Computed values

a-InGaZnO (In:Ga:Zn = 5:1:3) with one O atom replaced by N was studied in r2SCAN meta-GGA (remark: a learned potential made the glass; not checked against measurements, and a related check on crystals missed), where its σ of ε(+1/-1) over sites equals 0.25 eV and its σ[ε(+1/-1) − EV] over sites equals 0.23 eV. F on O's site in amorphous In-Ga-Zn oxide (In:Ga:Zn = 2:1:3) was studied in HSE06 hybrid DFT (remark: a learned potential made the glass; not checked against measurements; some of its traps are shallow in r2SCAN, and may ionise in a larger cell), where its σ of ε(+1/-1) over sites equals 0.34 eV. Within HSE06 (relaxed in HSE06), Cl-doped amorphous In-Ga-O (one Cl_O, In:Ga = 2:1) (remark: a learned potential made the glass; not checked against measurements; some sites trap no further electrons; some of its traps are shallow in r2SCAN, and may ionise in a larger cell) is found to have a σ of ε(+1/-1) over sites of 0.30 eV. Within HSE06 hybrid DFT, H_i defect in amorphous In-Ga-Zn oxide, cation ratio In:Ga:Zn = 1:1:2 (remark: a learned potential made the glass; not checked against measurements; the RPA puts such levels lower in energy) is found to have a site-to-site spread (1σ) in the (+1/-1) defect level with only the hydride included in charge state -1 of 0.19 eV. O_i defect in amorphous In-Ga-Zn oxide, cation ratio In:Ga:Zn = 2:1:2 was studied in r2SCAN meta-GGA (remark: a learned potential made the glass; not checked against measurements, and a related check on crystals missed), where its σ of ε(0/-2) over sites equals 0.20 eV and its σ[ε(0/-2) − EV] over sites equals 0.22 eV. Cl on O's site in amorphous In-Ga-Zn oxide (In:Ga:Zn = 3:2:1) was studied in HISS (remark: a learned potential made the glass; not checked against measurements; some of its traps are shallow in r2SCAN, and may ionise in a larger cell), where its σ of ε(+1/-1) over sites equals 0.36 eV. Cl-doped amorphous In-Ga-O (one Cl_O, In:Ga = 3:1) was studied in r2SCAN meta-GGA (remark: a learned potential made the glass; not checked against measurements; some sites trap no further electrons; some of its traps are shallow in r2SCAN, and may ionise in a larger cell), where its σ of ε(+1/-1) over sites equals 0.41 eV. Within HSE06 (relaxed in HSE06), the O-site F dopant in a-InGaZnO4 (3 K/ps quench) (remark: a learned potential made the glass; not checked against measurements; some sites trap no further electrons; some of its traps are shallow in r2SCAN, and may ionise in a larger cell) is found to have a σ of ε(+1/-1) over sites of 0.24 eV. Within r2SCAN meta-GGA, substitutional hydrogen on an oxygen site, H_O, in amorphous indium gallium zinc oxide (In:Ga:Zn = 5:1:6) (remark: a learned potential made the glass; not checked against measurements; the RPA puts such levels lower in energy; leaves out sites that trap nothing; some of its traps are shallow in r2SCAN, and may ionise in a larger cell) is found to have a σ of ε(+1/-1) over sites of 0.31 eV and a σ[ε(+1/-1)] over sites, any downhill hops included for each charge state of 0.30 eV. interstitial H in amorphous In-Ga oxide (In:Ga = 1:5) was studied in HISS (remark: a learned potential made the glass; not checked against measurements; some of its traps are shallow in r2SCAN, and may ionise in a larger cell), where its σ of ε(+1/-1) over sites equals 0.23 eV and its σ[ε(+1/-1)] over sites, any downhill hops included for each charge state equals 0.26 eV. Within HSE06 (relaxed in HSE06), oxygen vacancy (V_O) in amorphous gallium zinc oxide with Ga:Zn = 1:2 (remark: a learned potential made the glass; not checked against measurements; the RPA puts such levels lower in energy) is found to have a σ of ε(+2/0) over sites of 0.25 eV, a σ[ε(+2/0)] over sites, any downhill hops included for each charge state of 0.23 eV and a standard deviation over sites of the +2/0 transition level, both charges at one site of 0.23 eV. oxygen vacancy (V_O) in amorphous indium gallium oxide with In:Ga = 1:1 was studied in DD-PBE0 (remark: a learned potential made the glass; not checked against measurements; some of its traps are shallow in r2SCAN, and may ionise in a larger cell), where its σ of ε(+2/0) over sites equals 0.44 eV, its σ[ε(+2/0)] over sites, any downhill hops included for each charge state equals 0.41 eV and its standard deviation over sites of the +2/0 transition level, both charges at one site equals 0.37 eV. N on O's site in amorphous In-Zn oxide (In:Zn = 5:1) was studied in HISS (remark: a learned potential made the glass; not checked against measurements, and a related check on crystals missed), where its σ of ε(+1/-1) over sites equals 0.33 eV and its σ[ε(+1/-1) − EV] over sites equals 0.41 eV. Within r2SCAN meta-GGA, F-doped amorphous Ga-Zn-O (one F_O, Ga:Zn = 1:5) (remark: a learned potential made the glass; not checked against measurements; some of its traps are shallow in r2SCAN, and may ionise in a larger cell) is found to have a σ of ε(+1/-1) over sites of 0.24 eV. Within HISS, one F atom replacing one O atom in a-Ga2O3 (remark: a learned potential made the glass; not checked against measurements) is found to have a σ of ε(+1/-1) over sites of 0.22 eV. a V_O filled by two H in amorphous In-Zn-O, In:Zn = 1:3 was studied in HSE06 hybrid DFT (remark: a learned potential made the glass; not checked against measurements; the RPA puts such levels lower in energy), where its σ of ε(+2/0) over sites equals 0.19 eV and its σ[ε(+2/0)] over sites, any downhill hops included for each charge state equals 0.11 eV. Within r2SCAN meta-GGA, an O vacancy holding one H in amorphous In-Ga-Zn oxide (In:Ga:Zn = 2:1:1) (remark: a learned potential made the glass; not checked against measurements; the RPA puts such levels lower in energy; some of its traps are shallow in r2SCAN, and may ionise in a larger cell) is found to have a σ of ε(+1/-1) over sites of 0.26 eV and a σ[ε(+1/-1)] over sites, any downhill hops included for each charge state of 0.22 eV. oxygen vacancy (V_O) in amorphous indium gallium zinc oxide with In:Ga:Zn = 1:4:1 was studied in HISS (remark: a learned potential made the glass; not checked against measurements; some of its traps are shallow in r2SCAN, and may ionise in a larger cell), where its σ of ε(+2/0) over sites equals 0.42 eV, its σ[ε(+2/0)] over sites, any downhill hops included for each charge state equals 0.42 eV and its standard deviation over sites of the +2/0 transition level, both charges at one site equals 0.40 eV.